Calculated properties

Task: estimate the RPBE result for S diffusion along the Σ3 (112)[1-10] symmetric tilt grain boundary in fcc Ir (remark: the same calculation in r2SCAN missed its lab check).
Answer: energy of substitutional S above the most favourable S configuration there 0.00 eV, energy of the S_Ir–v_Ir pair above the most favourable S configuration there 0.66 eV and energy of the S interstitial/interstitialcy relative to the lowest-energy S configuration there 0.68 eV

Q: What does r2SCAN give for an O atom (bonded to 4 In; 3.83 Å from the defect) at interstitial H (charge +1; as a hydroxyl; nearest metals In at 2.5 Å, In at 2.6 Å, In at 2.6 Å, In at 3.0 Å and In at 3.4 Å) in amorphous In2O3 (remark: not checked against measurements; a learned potential made the glass; without the cell's charged background, about 0.2 eV higher per unit of positive charge; with the core hole its sign may differ)?
A: The O 1s binding energy shift in the initial-state approximation, relative to the O mean in the pristine film is 0.50 eV and the initial-state O 1s core-level binding energy shift relative to the same atom in the defect-free structure is 0.06 eV.

Q: What does G0W0@ωB97X-D3(BJ)//ωB97X-D3(BJ) give for gaseous SnF4(AsH3) (name: (arsine)tetrafluorotin) (remark: not checked against measurements)?
A: The ionisation energy of occupied level 8, counted from the highest, degenerate levels grouped is 22.8 eV, the ionisation energy of occupied level 9, counted from the highest, degenerate levels grouped is 35.6 eV and the ionisation energy of occupied level 10, counted from the highest, degenerate levels grouped is 36.2 eV.

Q: What does LDA on PBEsol geometries give for randomly placed Ru atoms on Ti sites in TiSi2 (Fddd) (2.9 per 100 lattice sites, or 9% of the Ti sites)?
A: The DOS at E_F is 0.32 states/(eV atom).

Q: What does HSE06 give for Asᵢ migration in hafnon (hafnium silicate) (path: the lowest for long-range travel, charge +3) (remark: a rival form or path lies close; not checked against measurements)?
A: The ΔP_min, lowest principal value of the transition-state elastic dipole tensor less the orientational average of the ground-state one (P > 0 for expansion) is -9.1 eV, the intermediate principal value of the saddle-point elastic dipole tensor relative to the orientation-averaged ground state (positive = expansive) is -0.2 eV and the largest principal value of the saddle-point elastic dipole tensor relative to the orientationally averaged ground-state dipole tensor (positive for lattice expansion) is 7.4 eV.

Task: estimate the r2SCAN+rVV10 result for the reaction SiCl3* → SiCl2* + Cl* (further dissociation; following Si2Cl6 → SiCl3* + SiCl3*; the grafted Si is bonded to one O of the surface; SiCl3 = trichlorosilyl) on clean (-111) facet of monoclinic ZrO₂ (A = 1.33 nm² per surface cell) (remark: not checked against measurements).
Answer: reaction energy -0.21 eV and ΔE_rxn, product at the best site found -0.40 eV

Q: What does r2SCAN molecular dynamics give for the recoil ejection of Ti from the surface of (100) surface of TiN, bare before 1.4 N per nm² were replaced by O (out-of-plane outward kick to Ti, surface bonds 4 Ti-N and 1 Ti-O, 0.20 Å below the highest atom, 0.71 nm² cell, T 0 K) (remark: not checked against measurements; the free atom's calculated spin isn't the real one's)?
A: The outward kinetic energy of escaped titanium (estimated, 8.854 eV recoil) is 0.31 eV and the outward kinetic energy of escaped titanium (estimated, 12.6 eV recoil) is 3.96 eV.

Task: estimate the harmonic transition-state theory on RPBE//rev-vdW-DF2 result for the reaction Sc(Me-amd)3* → Sc(CH3NC(CH3)NCH2)(Me-amd)2* + H* on Al/Sc-terminated Al3Sc(111) precovered with 6.9 H per nm² (2.03 nm² cell, Me-amd: N,N'-dimethylacetamidinate) (remark: the layer rearranges into a higher form than its reference, and a lower one may exist; the search may have missed a lower arrangement of the layer; may be too fast, as any rise to the separated fragments isn't counted; the reactant is unbound in this method, so this means little).
Answer: log10 of the forward rate constant in s⁻¹ at 200 °C 1.4, log10 of the forward rate constant in s⁻¹ at 300 °C 3.5 and log10 of the forward rate constant in s⁻¹ at 400 °C 4.9

Task: estimate the r2SCAN-D4//ωB97X-D3(BJ) result for the gas-phase dissociation Zr(SiH3)(NMe2)3 → Zr(NMe2)3 + SiH3 (remark: not checked against measurements).
Answer: bond cleavage energy at 0 K 2.69 eV

Task: estimate the r2SCAN+rVV10 result for the reaction Si-Si + H2 → Si-H + H-Si of one molecule with one Si-Si bond in SiOₓ glass (x = 1.5, simulated as Si₄₄O₆₆) (at one 2.36 Å bond picked for a low transition state, with the attacked Si bonded to 2 O and 2 Si, and the leaving Si to 2 O and 2 Si at angles of 97°, 115° and 117° to the bond, at the transition state) (remark: the glass is a bond-switching model; other bonds change too; the highest of 2 saddles).
Answer: Bader charge on the attacked Si atom 1.86 e, Bader charge q(Si) of the leaving atom 1.84 e, Bader effective charge of the attacking H atom from the molecule -0.46 e and AIM charge on the hydrogen atom being transferred -0.69 e

Task: estimate the TASK on r2SCAN geometries result for monoclinic Ga₂O₃ (β phase, C2/m) with a substitutional As density of 6.3×10²⁰/cm³ (1.67% of the Ga lattice sites) (dopants: neutral and periodic, site neighbors: 6 O, lattice: undoped r2SCAN, site symmetry: m, SOC: off) (remark: not checked against measurements; another form is close in energy, and other methods may prefer it).
Answer: host-core-aligned shift of the valence band maximum (VBM) with doping -0.016 eV, VBM spectral weight 97 %, proportion of the VBM wavefunction residing on As 0.0 %, energy shift of the bottom of the conduction band on doping, with the cores of the host atoms lined up 0.133 eV, unfolded spectral weight of the conduction band minimum 91 % and As contribution to the conduction band minimum 1.5 %

Q: What does HSE06 + one-dimensional multiphonon theory give for Hg on Sn's site in rutile SnO2 (P42/mnm) (net spin 1 μB at charge +1 and 2 μB at charge 0) (remark: other routes probably dominate; such values missed their lab check badly, and real capture can be far faster)?
A: The hole-capture cross section of the 0 charge state at 150 K, direct multiphonon process is 2.9e-18 cm², the hole-capture cross section of the 0 charge state at 450 K, direct multiphonon process is 1.5e-18 cm², the direct multiphonon hole capture coefficient at 300 K for the defect in charge state 0 is 1.9e-11 cm³/s and the local Arrhenius activation energy of the cross-section for capturing a hole at charge 0, near 300 K is -0.02 eV.

Q: What does RPBE ΔSCF on r2SCAN+rVV10 geometries give for an O atom (bonded to C and Si, and to Cu of the surface) of intact adsorbed Si(OEt)4 on bare Cu(111) (coverage 0.67 per nm²) (remark: not checked against measurements)?
A: The core-level O 1s binding-energy shift (relative to O bonded to C and Si in gaseous Si(OEt)4, after adding the adsorbate-free surface's work function) is -0.19 eV.

Task: estimate the harmonic transition-state theory on RPBE//rev-vdW-DF2 result for the reaction MoO2(acac)2* → MoO(acac)2* + O* on Mo(110) precovered with 9.1 NH per nm² (1.75 nm² cell, acac: acetylacetonate) (remark: the layer has a lower arrangement that the search missed; the barrier may be too high, as the path starts above the reactants' lowest state; the layer rearranges into a higher form than its reference, and a lower one may exist; any barrier to entering the layer is left out; may be too fast, as any rise to the separated fragments isn't counted).
Answer: log10 of the unblocked reaction probability per gas-surface encounter at 300 °C (no blocking by the layer) -23.6

Task: estimate the r2SCAN on HSE06 geometries result for C_B-C_B in cubic BN (boron nitride) (F-43m, cubic) (charge +1, spin 1/2, about Cs symmetry, nucleus: B with 4 N at 1.55 to 1.57 Å, 2.35 Å from the atom with the most spin, mean of 2 alike).
Answer: boron-11 quadrupole coupling constant (QCC) 0.41 MHz and N↑ − N↓ in the atom's Voronoi cell 0.019 electrons

Q: What does PBEsol give for the band of the N-C stretch of CH3 bonded to N (mixed with the N-C stretch of CH2 bonded to C and N; the higher in wavenumber of 2 such; one mode per cell) at the reacting site before the step O-H* + O-Hf(NEtMe)3* → (O)2Hf(NEtMe)2* + HNEtMe (earlier: Hf(NEtMe)4 binds at O-H and loses NEtMe as HNEtMe) on amorphous SiO2 with 4.1 OH per nm² (1.5 nm² cell) (remark: one small patch, and a learned potential made the glass)?
A: The mean length of the bonds involved in the stretch is 1.460 angstrom.